According to r2SCAN+rVV10, a surface O atom (bonded to H and 2 Al; level with the adsorbate-free surface's top heavy atom) beside reacted EtSH (split into C2H5S (on Al) and H (on O)) on pristine surface of amorphous Al₂O₃ (coverage = 0.90/nm2) (remark: one small patch, and a learned potential made the glass; other products may be lower) has an O–H bond length of 0.96 angstrom, a distance from O to its nearest bonded Al neighbour of 1.84 angstrom and a length of the longest oxygen–aluminum bond of 1.89 angstrom. At the r2SCAN+rVV10 level, an O atom (bonded to H and C, and to Mg of the surface; donating an H bond to O) of intact adsorbed hexafluoroacetylacetone (enol) on clean MgO(100) slab (coverage = 0.71/nm2) (remark: at best metastable, as a reacted form is lower; a bond of the surface opens) shows an O–H bond length of 1.07 angstrom, an O–C bond length of 1.39 angstrom, an O–Mg(surf) bond length of 2.08 angstrom, a d(H···O) of the donated H-bond of 1.39 angstrom and a Δz above the uppermost heavy atom of the adsorbate-free surface of 2.1 angstrom.